First-principles data

cadmium germanium diarsenide (CdGeAs2) (Aem2, orthorhombic) | HSE06 (remark: doubtful: it includes the strain energy of another functional's geometry) | energy relative to the I-42d order 37.94 meV/atom
In2PAs (Ama2, orthorhombic) | LAK (remark: doubtful: it includes the strain energy of another functional's geometry) | energy relative to the I-42d order 2.195 meV/atom
CuInSe2 (Pmm2) | MACE-MPA-0 (machine-learned potential) | energy relative to the I-42d order -1.625 meV/atom
CGSe (CuGaSe2) (Cm, monoclinic) | PBE+rVV10L (remark: doubtful: it includes the strain energy of another functional's geometry) | energy relative to the I-42d order 62.42 meV/atom
silver indium disulfide (AgInS2) (Ama2, orthorhombic) | PBE (remark: doubtful: it includes the strain energy of another functional's geometry) | energy relative to the I-42d order 46.71 meV/atom
lithium gallium diselenide (LiGaSe2) (Ama2, orthorhombic) | r²SCAN (remark: doubtful: it includes the strain energy of another functional's geometry) | energy relative to the I-42d order 61.63 meV/atom